First-principles data

triclinic In5AlAs6 in P-1, #2, point defect In_Al^0, 48-atom supercell, elemental reference states
functional: OFR2
remark: doubtful: it includes the strain energy of another functional's geometry
formation energy: 0.07 eV

tetragonal YFe4Si2 in P42/mnm, #136, (100) facet, 3.5 Å thick
functional: DFT-HSE06
DOS within ~0.2 eV of EF: 0.384 states/eV per atom
maximum spin magnetic moment on a single atom: 3.064 μB

GaSF, point defect Sn_Ga in a sheet, substitution level 1/12
functional: HISS
computed maximum gap around the Fermi energy: 2.285 eV
computed E_LUMO − E_HOMO: 1.638 eV
total magnetization of the cell: 1 μB
maximum spin magnetic moment on a single atom: 0.177 μB

rhombohedral RhPt4 in R-3m, #166
functional: DFT-HSE06
computed band gap: 0.00 eV

rhombohedral LiScTi2O6 in R3, #146, point defect Sc_Li^0, 40-site supercell
functional: DFT-r2SCAN
total magnetization of the cell: 2 μB
maximum spin magnetic moment on a single atom: 0.271 μB

hexagonal LuAgSn in P-62m, #189, point defect Au_Ag, with 11.1% gold
functional: DFT-HSE06
DOS within ~0.4 eV of EF: 0.124 states/eV per atom

W2SnS4Se2, ultrathin sheet
functional: HSEsol
computed band gap: 0.92 eV

trigonal HfTi2SiC4 in P3m1, #156
functional: DFT-PBEsol
reciprocal of the direction-averaged inverse hole effective mass: 1.045 m_e
VRH shear modulus G: 56.39 GPa
Hill Young's modulus EH: 152.5 GPa
single-crystal elastic constant C11: 273.5 GPa
single-crystal elastic constant C12: 133.7 GPa

cubic cadmium polonide (CdPo) in F-43m, #216, (110) facet, 11.8 Å thick
functional: N12-SX
valence band maximum below the vacuum level: 5.01 eV

RbNa2Bi in Fm-3m, (110) surface, 11.3 Å film
functional: HISS
computed direct band gap: 0.545 eV

monoclinic Ba4AlInSn2As2 in Pm, #6
functional: MACE-MPA-0 (machine-learned potential)
E_f: -0.72 eV atom⁻¹

MgZnHfO4 in Cm
functional: MS-B86bl
reciprocal of the direction-averaged inverse hole effective mass: 1.140 m_e
mixing enthalpy with respect to C2/m Zn2HfO4 and C2/m Mg2HfO4: 1.795 meV/atom

Rb2Se2O7 in C2/c, P substituting for O (site 1 of 4), 1 in 28
functional: DFT-PBEsol
remark: doubtful
computed maximum gap around the Fermi energy: 1.372 eV

rhombohedral Zr3N2 in R3m, #160, (11-20) facet, 9.6 Å thick
functional: r2SCAN+SOC
remark: doubtful: it includes the strain energy of another functional's geometry
surface energy σ: 2.20 J/m2

Nb13PtB14 in C2
functional: BEEF-vdW
DOS within ~0.4 eV of EF: 0.320 states/eV per atom

hexagonal ScPtNiGa in P-6m2, #187
functional: DFT-PBEsol
DOS within ~0.2 eV of EF: 0.649 states/eV per atom
VRH shear modulus G: 46.55 GPa
Hill Young's modulus EH: 126.5 GPa
single-crystal elastic constant C11: 213.5 GPa
single-crystal elastic constant C12: 137.6 GPa
single-crystal elastic constant C13: 102.9 GPa

tetragonal IrCo2Ni in I-4m2, #119, point defect Vac_Ir^0, 32-site supercell
functional: DFT-r2SCAN
avg. 1NN radial relaxation around the defect (+ outward, − inward): -0.036 Å
maximum displacement of a host atom from its unrelaxed position: 0.058 Å

monoclinic W3GaAl3Ge2 in C2, #5, (001) facet, 20.0 Å thick
functional: DFT-r2SCAN
work function: 4.40 eV

cubic Ca2PtPd in Fm-3m, #225, (110) facet, 4.9 Å thick
functional: DFT-HSE06
computed band gap: 0.00 eV

TaWRu6 in P4/mmm, neutral Ta-on-W antisite, 32-atom cell, from the pure elements
functional: OFR2
remark: doubtful: it includes the strain energy of another functional's geometry
formation energy: -0.65 eV

Ag2In2SO3 in Pm
functional: DFT-PBEsol
remark: doubtful: the cell and its end members may not have kept one structure
mixing enthalpy with respect to R-3m AgInO2 and R-3m AgInS2: 77.22 meV/atom

rhombohedral Zr3NbO in R-3m, #166, point defect N_O, substitution level 1/7
functional: DFT-PBEsol
substitutional energy: 1.54 eV

tetragonal Mg2La3In in P4/mmm, #123, (101) facet, 14.8 Å thick
functional: DFT-HSE06
work function: 2.88 eV

orthorhombic Ni5Si2 in Cccm, #66
functional: PET-OMat-S (machine-learned potential)
remark: without LO-TO splitting
highest Γ-point phonon frequency: 412 1/cm

monoclinic Co4Cu7Al in Cm, #8, point defect Vac_Co^0 (next to 1 Al, 2 Co and 9 Cu), 36-site supercell
functional: DFT-PBEsol
DOS within ~0.4 eV of EF: 0.809 states/eV per atom
spin polarization near the Fermi level: -51.46 %
total magnetization of the cell: 14.26 μB
maximum spin magnetic moment on a single atom: 1.403 μB

orthorhombic Au6CuAl2 in Fmmm, #69, point defect Pb_Al, substitution level 1/6
functional: r2SCAN+SOC
DOS within ~0.4 eV of EF: 0.293 states/eV per atom

β-silicon nitride, point defect Cd_Si, substitution level 1/18
functional: DFT (LDA)
remark: doubtful: the moment doesn't fit the electron count, so bands are partly filled on this k-mesh
total magnetization of the cell: 1.012 μB
maximum spin magnetic moment on a single atom: 0.325 μB

tetragonal Cd2Hg2ZnS5 in I-4m2, #119, (100) facet, 8.1 Å thick
functional: rev-vdW-DF2
CBM depth below vacuum: 4.76 eV

orthorhombic IrWO5 in Amm2, #38, point defect Cl_O (next to 2 Ir and 1 W), substitution level 1/20
functional: DFT-r2SCAN
unit-cell edge length a: 3.761 Å
lattice parameter b: 3.932 Å
unit-cell parameter c: 12.50 Å
relative change in volume per atom: 1.624 %

tetragonal EuZn2Sn2 in P4/nmm, #129
functional: DFT-r2SCAN
total magnetic moment per atom: 1.39 μ_B/atom

hexagonal Zr5Pb3 in P63/mcm, #193, point defect Sc_Zr (8-fold site), substitution level 1/20
functional: DFT-PBEsol
DOS within ~0.4 eV of EF: 0.726 states/eV per atom

orthorhombic La2WN4 in Fddd, #70, (001) facet, 9.8 Å thick
functional: DFT-r2SCAN
surface energy σ: 1.03 J/m2